Computed values

- Ba2CePaO6 (Fm-3m): r2SCAN shifted to the HSE06 gap direct absorption coefficient at 589 nm 0.00 per μm